Relaxed structures from a DFT study of Be on Ga's site next to Zn on Ga's site in Ga2O3 (C2/m)

They can include metastable forms and reference structures, such as a clean host or a free molecule. Learned potentials proposed many of the starting structures, and made any amorphous part.

A periodic cell (BeGa66O102Zn, charge -2), relaxed in DD-r2SCAN (26.5% exact exchange):
170
Lattice="-3.3153 -4.5262 -11.2031 -1.3831 -12.0698 5.6015 -10.7797 6.0349 -5.6015" pbc="T T T"
Ga -13.414 1.505 -15.157
O -12.944 -4.531 -13.384
O -12.958 -1.511 -13.395
O -12.967 1.499 -13.396
Ga -10.093 -2.996 -12.842
Ga -10.095 0.045 -12.848
O -9.104 -4.508 -12.562
O -9.11 -1.478 -12.575
Ga -13.278 -6.037 -12.218
Ga -13.279 -3.023 -12.23
Ga -13.312 -0.004 -12.241
O -5.334 -4.525 -11.574
O -11.422 -2.999 -11.564
O -11.431 0.009 -11.567
O -11.416 -6.031 -11.527
O -7.376 -6.035 -10.851
O -7.373 -3.008 -10.854
O -13.453 -7.539 -10.829
O -13.447 -4.535 -10.83
O -13.468 -1.507 -10.845
Ga -11.587 -10.545 -10.161
Ga -5.511 -6.039 -10.164
Ga -5.506 -3.014 -10.166
Ga -11.586 -1.524 -10.17
Ga -11.591 1.51 -10.171
Ga -11.601 -7.504 -10.065
Ga -11.589 -4.58 -10.047
O -9.691 -7.552 -9.869
O -3.611 -6.04 -9.85
O -9.694 -1.508 -9.865
O -9.673 -4.527 -9.841
O -9.695 1.498 -9.834
Ga -8.706 -9.045 -9.546
Ga -8.706 -6.047 -9.529
Ga -8.699 -3.012 -9.546
Ga -8.71 -0.01 -9.544
O -11.919 -12.063 -9.014
O -11.932 -9.056 -8.999
O -5.81 -7.564 -9.028
O -5.829 -4.525 -9.022
O -11.936 -3.014 -9.013
O -5.815 -1.496 -9.021
O -11.926 -0.009 -9.017
O -11.927 3.023 -9.033
O -11.893 -6.051 -8.89
O -8.265 -12.055 -7.785
O -8.28 -9.046 -7.781
O -8.113 -6.131 -7.842
O -8.187 -2.944 -7.83
O -8.267 0.001 -7.782
Be -11.405 -6.03 -7.284
Ga -11.464 -0.05 -7.254
Ga -11.478 3 -7.274
Ga -5.388 -10.568 -7.25
Ga -11.457 -8.94 -7.238
Ga -5.417 -7.553 -7.25
Ga -5.439 -4.532 -7.236
Ga -11.457 -3.136 -7.246
Ga -5.376 -1.501 -7.248
O -4.402 -12.077 -6.964
O -10.508 -10.507 -6.961
O -4.401 -9.059 -6.969
O -10.543 -7.404 -6.99
O -4.425 -6.042 -6.977
O -10.615 -4.687 -7.009
O -4.418 -3.028 -6.976
O -10.502 -1.57 -6.969
O -10.5 1.485 -6.969
O -10.497 4.512 -6.962
Ga -8.659 -7.491 -6.653
Zn -8.668 -4.555 -6.695
Ga -8.597 -13.569 -6.639
Ga -8.613 -10.539 -6.631
Ga -2.525 -3.023 -6.641
Ga -8.591 -1.543 -6.638
Ga -8.597 1.498 -6.629
O -6.717 -13.573 -5.973
O -6.721 -10.567 -5.964
O -12.809 -9.06 -5.969
O -12.757 -6.05 -6.008
O -6.695 -1.476 -5.952
O -6.708 1.515 -5.962
O -6.713 -7.578 -5.947
O -6.665 -4.523 -5.885
O -2.68 -1.52 -5.257
O -8.764 -12.069 -5.236
O -8.771 -9.073 -5.237
O -8.737 -6.133 -5.197
O -2.692 -4.533 -5.244
O -8.745 -2.918 -5.198
O -8.754 0.02 -5.236
O -8.76 3.016 -5.238
Ga -6.884 -12.059 -4.571
Ga -6.893 -9.034 -4.574
Ga -12.945 -7.519 -4.632
Ga -6.904 -6.022 -4.578
Ga -6.899 -3.03 -4.572
Ga -6.873 -0.005 -4.561
Ga -6.88 3.02 -4.564
O -4.994 -15.091 -4.255
O -4.988 -12.066 -4.252
O -4.989 -9.054 -4.242
O -11.077 -7.563 -4.217
O -4.995 -6.038 -4.218
O -11.048 -4.516 -4.22
O -4.99 -3.004 -4.22
O -11.076 -1.503 -4.22
O -4.974 0.013 -4.236
O -11.064 1.498 -4.242
Ga -4.017 -13.58 -3.961
Ga -4.007 -10.558 -3.956
Ga -10.088 -6.047 -3.98
Ga -4.024 -4.522 -3.954
Ga -3.994 -1.502 -3.96
Ga -10.094 3.014 -3.953
Ga -10.09 -9.064 -3.947
Ga -4.013 -7.543 -3.948
Ga -10.068 -3.006 -3.945
Ga -10.075 -0.006 -3.946
O -7.215 -10.555 -3.41
O -7.207 -7.548 -3.397
O -7.245 -4.523 -3.385
O -7.202 -1.496 -3.392
O -7.216 1.515 -3.41
O -3.576 -13.604 -2.206
O -3.564 -10.542 -2.202
O -9.644 -9.063 -2.181
O -3.563 -7.539 -2.184
O -9.657 -6.043 -2.194
O -3.559 -4.522 -2.189
O -9.632 -3.012 -2.172
O -3.552 -1.5 -2.192
O -3.555 1.519 -2.192
Ga -6.751 -10.568 -1.646
Ga -6.769 -7.54 -1.642
Ga -6.784 -4.519 -1.632
Ga -6.777 -1.497 -1.623
O -5.754 -12.069 -1.371
O -11.868 -4.533 -1.357
O -5.789 -3.011 -1.358
O -5.785 -9.048 -1.349
O -5.791 -6.028 -1.346
Ga -3.807 -12.074 -1.07
Ga -3.888 -9.054 -1.033
Ga -9.981 -7.545 -1.042
Ga -3.895 -6.031 -1.035
Ga -9.965 -4.53 -1.038
Ga -3.896 -3.01 -1.038
Ga -3.894 0.006 -1.038
O -2.024 -9.043 -0.358
O -8.105 -7.547 -0.357
O -2.019 -6.041 -0.361
O -2.021 -3.025 -0.371
O -8.113 -4.542 -0.35
O -4.048 -10.555 0.346
O -4.062 -7.538 0.365
O -10.149 -6.042 0.363
O -4.058 -4.529 0.364
Ga -2.142 -10.598 0.964
Ga -2.183 -7.563 1.037
Ga -2.179 -4.54 1.028
O -6.364 -9.05 1.366
O -6.374 -6.032 1.365
Ga -5.362 -10.555 1.639
Ga -5.389 -7.536 1.653
O -2.52 -12.071 2.172
O -2.52 -9.075 2.176
O -2.529 -6.044 2.19
Ga -2.073 -12.077 3.932
Ga -2.072 -9.062 3.935

A periodic cell (BeGa66O102Zn), relaxed in r2SCAN:
170
Lattice="-3.3555 -4.5596 -11.2827 -1.3864 -12.1589 5.6413 -10.8701 6.0794 -5.6413" pbc="T T T"
Ga -13.521 1.52 -15.269
O -13.075 -4.561 -13.457
O -13.057 -1.514 -13.499
O -13.084 1.521 -13.49
Ga -10.17 -3.024 -12.968
Ga -10.172 0.028 -12.956
O -9.188 -4.551 -12.679
O -9.186 -1.503 -12.664
Ga -13.41 -6.085 -12.279
Ga -13.415 -3.02 -12.337
Ga -13.412 0.005 -12.338
O -11.516 -3.004 -11.673
O -11.516 0.015 -11.653
O -11.517 -5.995 -11.573
O -5.389 -4.554 -11.642
O -13.597 -7.57 -10.937
O -7.447 -6.065 -10.927
O -13.552 -4.578 -10.853
O -7.435 -3.024 -10.932
O -13.581 -1.506 -10.946
Zn -11.623 -7.705 -10.323
Ga -11.639 -4.465 -10.28
Ga -11.675 -1.458 -10.274
Ga -11.693 -10.641 -10.229
Ga -5.565 -6.078 -10.237
Ga -5.554 -3.034 -10.243
Ga -11.688 1.545 -10.24
O -9.747 -4.519 -9.959
O -9.734 -7.583 -9.856
O -3.658 -6.076 -9.903
O -9.768 -1.501 -9.916
O -9.779 1.525 -9.897
Ga -8.778 -9.11 -9.613
Ga -8.796 -6.057 -9.62
Ga -8.768 -3.011 -9.638
Ga -8.778 0.015 -9.617
O -12.036 -12.174 -9.083
O -12.084 -9.182 -9.054
O -5.92 -7.599 -9.075
O -5.915 -4.55 -9.075
O -12.065 -2.954 -9.15
O -5.927 -1.52 -9.071
O -12.039 0.022 -9.081
O -12.046 3.051 -9.076
O -11.71 -5.551 -8.489
O -8.315 -12.148 -7.848
O -8.344 -9.095 -7.828
O -8.315 -6.055 -7.845
O -8.389 -3.074 -7.84
O -8.349 -0.026 -7.832
O -10.942 -4.807 -7.402
Ga -11.72 -3.056 -7.379
Ga -5.448 -10.637 -7.301
Ga -11.569 -9.071 -7.317
Ga -5.466 -7.6 -7.298
Ga -5.375 -4.551 -7.325
Ga -5.44 -1.509 -7.299
Ga -11.57 -0.029 -7.307
Ga -11.58 3.026 -7.304
O -4.451 -12.151 -7.013
O -10.579 -10.611 -7.002
O -4.457 -9.115 -7.003
O -10.678 -7.505 -6.96
Be -11.644 -6.259 -6.989
O -4.447 -6.093 -7.021
O -4.427 -3.017 -7.022
O -10.627 -1.598 -7.027
O -10.59 1.499 -7.009
O -10.587 4.544 -7.006
Ga -8.661 -13.67 -6.697
Ga -8.677 -10.625 -6.687
Ga -8.762 -7.576 -6.699
Ga -8.5 -4.579 -6.684
Ga -2.516 -3.026 -6.698
Ga -8.709 -1.54 -6.675
Ga -8.68 1.51 -6.681
O -6.774 -13.671 -6.003
O -6.788 -10.624 -6
O -12.91 -9.125 -5.995
O -6.803 -7.58 -5.999
O -12.87 -6.124 -5.986
O -6.705 -4.55 -6.003
O -6.792 -1.541 -6
O -6.788 1.496 -6.004
O -8.832 -12.149 -5.281
O -8.85 -9.096 -5.28
O -8.842 -6.033 -5.318
O -2.707 -4.56 -5.287
O -8.846 -3.086 -5.315
O -2.706 -1.516 -5.291
O -8.852 -0.029 -5.274
O -8.843 3.024 -5.285
Ga -6.953 -12.154 -4.593
Ga -6.962 -9.108 -4.605
Ga -13.067 -7.589 -4.603
Ga -6.92 -6.096 -4.596
Ga -6.922 -3.032 -4.581
Ga -6.952 -0.01 -4.595
Ga -6.95 3.034 -4.605
O -11.132 -4.549 -4.4
O -5.038 -15.199 -4.27
O -5.05 -12.154 -4.26
O -5.047 -9.106 -4.265
O -5.02 -6.085 -4.26
O -5.023 -3.038 -4.259
O -11.158 -1.522 -4.265
O -5.04 -0.008 -4.269
O -11.169 1.516 -4.254
O -11.162 -7.6 -4.238
Ga -4.045 -13.678 -3.994
Ga -4.069 -10.629 -3.963
Ga -10.173 -9.117 -3.968
Ga -4.025 -7.603 -3.977
Ga -10.177 -6.075 -4
Ga -4.03 -4.56 -3.977
Ga -10.166 -3.039 -3.974
Ga -4.029 -1.518 -3.98
Ga -10.177 -0.001 -3.952
Ga -10.179 3.042 -3.985
O -7.283 -4.566 -3.461
O -7.31 -10.632 -3.437
O -7.318 -7.591 -3.438
O -7.311 -1.528 -3.421
O -7.304 1.513 -3.448
O -3.544 -13.662 -2.227
O -3.591 -10.624 -2.197
O -9.706 -9.134 -2.197
O -3.556 -7.612 -2.202
O -9.733 -6.085 -2.23
O -3.581 -4.557 -2.2
O -9.687 -3.033 -2.205
O -3.576 -1.523 -2.203
O -3.575 1.523 -2.21
Ga -6.833 -10.647 -1.665
Ga -6.845 -7.599 -1.663
Ga -6.821 -4.58 -1.683
Ga -6.848 -1.508 -1.633
O -5.825 -12.157 -1.377
O -5.854 -9.119 -1.377
O -5.822 -6.096 -1.395
O -11.952 -4.559 -1.396
O -5.862 -3.04 -1.362
Ga -3.884 -12.16 -1.053
Ga -10.062 -7.603 -1.055
Ga -3.922 0 -1.052
Ga -3.959 -9.12 -1.029
Ga -3.921 -6.084 -1.047
Ga -10.042 -4.565 -1.049
Ga -3.939 -3.038 -1.04
O -2.06 -9.13 -0.355
O -8.176 -7.622 -0.362
O -2.035 -6.093 -0.357
O -8.174 -4.674 -0.429
O -2.042 -3.044 -0.354
O -10.235 -6.097 0.344
O -4.09 -10.65 0.36
O -4.096 -7.608 0.362
O -4.09 -4.568 0.356
Ga -2.199 -10.662 1.03
Ga -2.206 -4.559 1.046
Ga -2.203 -7.603 1.053
O -6.421 -9.126 1.37
O -6.415 -6.074 1.37
Ga -5.431 -10.647 1.659
Ga -5.438 -7.598 1.663
O -2.544 -12.153 2.214
O -2.53 -9.132 2.199
O -2.559 -6.08 2.207
Ga -2.077 -12.164 3.984
Ga -2.078 -9.117 3.977

A periodic cell (BeGa66O102Zn, charge -1, net moment 1 μB), relaxed in r2SCAN:
170
Lattice="-3.3555 -4.5596 -11.2827 -1.3864 -12.1589 5.6413 -10.8701 6.0794 -5.6413" pbc="T T T"
Ga -13.525 1.518 -15.259
O -13.078 -4.555 -13.469
O -13.069 -1.518 -13.484
O -13.084 1.51 -13.482
Ga -10.175 -3.015 -12.944
Ga -10.178 0.055 -12.944
O -9.188 -4.542 -12.652
O -9.193 -1.486 -12.657
Ga -13.404 -6.09 -12.294
Ga -13.415 -3.035 -12.325
Ga -13.422 0.001 -12.324
O -5.387 -4.556 -11.653
O -11.528 -5.986 -11.616
O -11.519 -3.016 -11.644
O -11.521 0.01 -11.641
O -13.628 -7.58 -10.956
O -7.436 -6.069 -10.929
O -13.575 -4.563 -10.883
O -7.45 -3.035 -10.923
O -13.578 -1.521 -10.92
Ga -11.689 -10.621 -10.221
Zn -11.685 -7.614 -10.181
Ga -5.555 -6.079 -10.243
Ga -11.668 -4.537 -10.243
Ga -5.561 -3.038 -10.24
Ga -11.681 -1.513 -10.232
Ga -11.686 1.528 -10.24
O -9.727 -7.58 -9.876
O -3.653 -6.082 -9.905
O -9.77 -4.573 -9.885
O -9.768 -1.524 -9.91
O -9.778 1.512 -9.893
Ga -8.782 -9.108 -9.613
Ga -8.751 -6.082 -9.591
Ga -8.781 -3.045 -9.612
Ga -8.783 -0.004 -9.611
O -12.024 -12.167 -9.076
O -5.91 -7.603 -9.082
O -5.911 -4.557 -9.082
O -12.009 -3.037 -9.077
O -5.915 -1.518 -9.073
O -12.033 -0.002 -9.076
O -12.033 3.048 -9.09
O -12.096 -9.195 -9.03
O -11.994 -5.977 -8.817
O -8.322 -12.144 -7.843
O -8.336 -9.095 -7.829
O -8.245 -6.066 -7.83
O -8.338 -3.057 -7.835
O -8.326 -0.013 -7.835
Ga -5.45 -10.64 -7.306
Ga -11.558 -9.01 -7.31
Ga -5.47 -7.598 -7.3
Ga -5.459 -4.556 -7.302
Ga -11.538 -3.151 -7.302
Ga -5.424 -1.51 -7.3
Ga -11.562 -0.046 -7.302
Ga -11.575 3.021 -7.317
Be -11.51 -6.052 -7.112
O -4.455 -12.156 -7.025
O -10.585 -10.579 -6.993
O -4.461 -9.116 -7.007
O -10.645 -7.433 -7.033
O -4.467 -6.082 -7.014
O -10.615 -4.697 -6.979
O -4.449 -3.041 -7.018
O -10.583 -1.576 -7.015
O -10.586 1.495 -7.013
O -10.585 4.542 -7.015
Ga -8.67 -13.669 -6.693
Ga -8.683 -10.618 -6.686
Ga -8.737 -7.563 -6.697
Ga -8.716 -4.58 -6.678
Ga -2.53 -3.037 -6.701
Ga -8.674 -1.535 -6.677
Ga -8.673 1.511 -6.676
O -6.781 -13.677 -6.006
O -6.79 -10.63 -6
O -12.904 -9.111 -6.001
O -6.795 -7.599 -5.99
O -12.823 -6.072 -6.045
O -6.783 -4.548 -5.99
O -6.772 -1.517 -5.999
O -6.771 1.509 -5.999
O -8.837 -12.153 -5.278
O -8.852 -9.103 -5.278
O -8.826 -6.078 -5.266
O -2.707 -4.561 -5.281
O -8.833 -3.038 -5.273
O -2.691 -1.512 -5.303
O -8.834 -0.005 -5.27
O -8.836 3.026 -5.275
Ga -6.959 -12.152 -4.595
Ga -6.964 -9.102 -4.601
Ga -13.044 -7.582 -4.644
Ga -6.945 -6.076 -4.596
Ga -6.938 -3.041 -4.589
Ga -6.934 -0.003 -4.588
Ga -6.935 3.042 -4.595
O -5.047 -15.207 -4.264
O -5.057 -12.155 -4.269
O -5.05 -9.107 -4.266
O -11.152 -7.609 -4.262
O -5.032 -6.076 -4.265
O -5.023 -3.031 -4.268
O -11.158 -1.518 -4.258
O -5.018 0.003 -4.27
O -11.165 1.518 -4.261
O -11.147 -4.548 -4.241
Ga -4.057 -13.682 -4.005
Ga -4.077 -10.631 -3.985
Ga -10.173 -9.128 -3.964
Ga -4.045 -7.596 -3.976
Ga -10.174 -6.081 -3.98
Ga -4.041 -4.555 -3.976
Ga -10.157 -3.031 -3.958
Ga -4.02 -1.515 -3.99
Ga -10.17 0.001 -3.963
Ga -10.174 3.039 -3.976
O -7.303 -10.63 -3.433
O -7.298 -7.594 -3.426
O -7.282 -4.557 -3.432
O -7.283 -1.516 -3.423
O -7.286 1.521 -3.435
O -3.575 -13.681 -2.234
O -3.551 -10.638 -2.231
O -9.71 -9.132 -2.193
O -3.568 -7.601 -2.207
O -9.725 -6.091 -2.206
O -3.576 -4.556 -2.203
O -9.67 -3.03 -2.195
O -3.576 -1.52 -2.209
O -3.576 1.527 -2.209
Ga -6.815 -10.646 -1.66
Ga -6.825 -7.603 -1.654
Ga -6.838 -4.568 -1.65
Ga -6.843 -1.505 -1.633
O -5.803 -12.155 -1.385
O -5.821 -9.124 -1.382
O -5.823 -6.086 -1.38
O -11.96 -4.565 -1.379
O -5.851 -3.036 -1.366
Ga -3.845 -12.162 -1.069
Ga -3.922 0.003 -1.053
Ga -3.908 -9.123 -1.05
Ga -10.057 -7.6 -1.04
Ga -3.921 -6.081 -1.045
Ga -10.038 -4.556 -1.031
Ga -3.937 -3.037 -1.043
O -2.023 -9.126 -0.368
O -8.163 -7.626 -0.356
O -2.031 -6.091 -0.359
O -8.179 -4.653 -0.388
O -2.037 -3.046 -0.363
O -4.073 -10.645 0.338
O -4.084 -7.607 0.357
O -10.236 -6.104 0.358
O -4.087 -4.566 0.357
Ga -2.167 -10.661 1
Ga -2.196 -7.612 1.045
Ga -2.203 -4.563 1.041
O -6.403 -9.123 1.37
O -6.408 -6.076 1.377
Ga -5.402 -10.639 1.649
Ga -5.422 -7.595 1.662
O -2.543 -12.162 2.187
O -2.548 -9.134 2.192
O -2.559 -6.082 2.202
Ga -2.077 -12.166 3.962
Ga -2.082 -9.126 3.968

A periodic cell (BeGa66O102Zn, charge -2), relaxed in r2SCAN:
170
Lattice="-3.3555 -4.5596 -11.2827 -1.3864 -12.1589 5.6413 -10.8701 6.0794 -5.6413" pbc="T T T"
Ga -13.537 1.516 -15.262
O -13.052 -4.565 -13.478
O -13.065 -1.522 -13.489
O -13.075 1.51 -13.49
Ga -10.188 -3.019 -12.935
Ga -10.19 0.045 -12.941
O -9.191 -4.542 -12.654
O -9.197 -1.489 -12.667
Ga -13.397 -6.081 -12.305
Ga -13.398 -3.046 -12.317
Ga -13.431 -0.004 -12.329
O -5.389 -4.559 -11.654
O -11.519 -6.075 -11.606
O -11.525 -3.024 -11.642
O -11.533 0.009 -11.647
O -13.572 -7.595 -10.907
O -7.448 -6.08 -10.93
O -13.566 -4.569 -10.908
O -7.445 -3.031 -10.933
O -13.586 -1.519 -10.924
Ga -11.689 -10.622 -10.231
Ga -5.566 -6.084 -10.236
Ga -5.562 -3.037 -10.238
Ga -11.688 -1.536 -10.24
Ga -11.694 1.521 -10.242
Ga -11.704 -7.558 -10.134
Ga -11.691 -4.615 -10.116
O -9.778 -7.607 -9.938
O -3.651 -6.085 -9.918
O -9.759 -4.56 -9.91
O -9.781 -1.52 -9.933
O -9.783 1.509 -9.902
Ga -8.786 -9.112 -9.612
Ga -8.785 -6.092 -9.591
Ga -8.777 -3.034 -9.608
Ga -8.79 -0.009 -9.61
O -12.031 -12.151 -9.079
O -12.043 -9.122 -9.062
O -5.876 -7.62 -9.092
O -5.895 -4.559 -9.086
O -12.047 -3.037 -9.076
O -5.881 -1.507 -9.085
O -12.038 -0.01 -9.081
O -12.039 3.046 -9.098
O -11.999 -6.095 -8.948
O -8.18 -6.172 -7.893
O -8.252 -2.97 -7.882
O -8.329 -12.145 -7.84
O -8.346 -9.112 -7.836
O -8.331 0.001 -7.838
Ga -5.438 -10.646 -7.304
Ga -11.552 -9.006 -7.29
Ga -5.468 -7.608 -7.303
Be -11.507 -6.074 -7.333
Ga -5.491 -4.565 -7.289
Ga -11.55 -3.161 -7.298
Ga -5.427 -1.512 -7.302
Ga -11.561 -0.051 -7.308
Ga -11.576 3.023 -7.328
O -10.706 -4.725 -7.059
O -4.445 -12.166 -7.015
O -10.598 -10.585 -7.012
O -4.445 -9.125 -7.02
O -10.637 -7.454 -7.042
O -4.468 -6.086 -7.03
O -4.461 -3.051 -7.029
O -10.591 -1.581 -7.02
O -10.59 1.496 -7.02
O -10.587 4.545 -7.013
Ga -8.672 -13.671 -6.688
Ga -8.687 -10.618 -6.68
Ga -8.739 -7.546 -6.702
Zn -8.748 -4.588 -6.744
Ga -2.553 -3.046 -6.69
Ga -8.666 -1.554 -6.686
Ga -8.672 1.509 -6.678
O -12.858 -6.095 -6.056
O -6.776 -13.673 -6.013
O -6.781 -10.644 -6.005
O -12.914 -9.126 -6.009
O -6.774 -7.631 -5.988
O -6.755 -1.489 -5.993
O -6.767 1.525 -6.002
O -6.728 -4.557 -5.928
O -8.839 -12.158 -5.277
O -8.847 -9.137 -5.277
O -2.72 -4.566 -5.283
O -2.707 -1.53 -5.297
O -8.829 0.019 -5.276
O -8.835 3.039 -5.278
O -8.814 -6.173 -5.238
O -8.82 -2.945 -5.239
Ga -13.05 -7.575 -4.665
Ga -6.944 -12.148 -4.602
Ga -6.952 -9.101 -4.605
Ga -6.964 -6.066 -4.612
Ga -6.959 -3.052 -4.604
Ga -6.932 -0.005 -4.592
Ga -6.938 3.042 -4.595
O -5.038 -15.202 -4.283
O -5.033 -12.154 -4.28
O -5.034 -9.12 -4.27
O -5.017 0.012 -4.265
O -11.155 1.509 -4.269
O -11.167 -7.617 -4.245
O -5.04 -6.083 -4.246
O -11.138 -4.55 -4.247
O -5.034 -3.026 -4.249
O -11.167 -1.514 -4.248
Ga -4.054 -13.68 -3.987
Ga -4.044 -10.636 -3.982
Ga -10.173 -9.13 -3.973
Ga -4.049 -7.598 -3.974
Ga -10.169 -6.091 -4.004
Ga -4.061 -4.555 -3.98
Ga -10.149 -3.028 -3.971
Ga -4.03 -1.514 -3.986
Ga -10.158 -0.006 -3.972
Ga -10.177 3.036 -3.978
O -7.285 -10.632 -3.435
O -7.277 -7.603 -3.423
O -7.315 -4.557 -3.411
O -7.271 -1.508 -3.417
O -7.285 1.526 -3.434
O -3.597 -13.704 -2.221
O -3.585 -10.62 -2.217
O -9.712 -9.129 -2.197
O -3.584 -7.595 -2.2
O -9.724 -6.087 -2.207
O -3.58 -4.556 -2.204
O -9.7 -3.034 -2.187
O -3.573 -1.512 -2.207
O -3.576 1.529 -2.207
Ga -6.806 -10.646 -1.66
Ga -6.824 -7.596 -1.657
Ga -6.84 -4.552 -1.647
Ga -6.832 -1.508 -1.637
O -5.8 -12.157 -1.384
O -5.832 -9.115 -1.362
O -5.838 -6.072 -1.358
O -11.961 -4.567 -1.368
O -5.836 -3.034 -1.372
Ga -3.838 -12.163 -1.077
Ga -10.059 -7.601 -1.05
Ga -3.919 -9.121 -1.042
Ga -3.927 -6.075 -1.044
Ga -10.044 -4.563 -1.045
Ga -3.928 -3.032 -1.046
Ga -3.926 0.005 -1.046
O -2.038 -9.111 -0.359
O -8.167 -7.602 -0.357
O -2.034 -6.086 -0.361
O -2.036 -3.047 -0.371
O -8.175 -4.574 -0.349
O -4.079 -10.634 0.345
O -4.093 -7.594 0.365
O -10.227 -6.085 0.365
O -4.09 -4.563 0.364
Ga -2.156 -10.675 0.971
Ga -2.198 -7.619 1.045
Ga -2.194 -4.573 1.037
O -6.411 -9.117 1.377
O -6.421 -6.077 1.377
Ga -5.4 -10.634 1.653
Ga -5.428 -7.593 1.667
O -2.544 -12.159 2.185
O -2.546 -9.143 2.19
O -2.555 -6.089 2.205
Ga -2.084 -12.166 3.956
Ga -2.083 -9.129 3.96
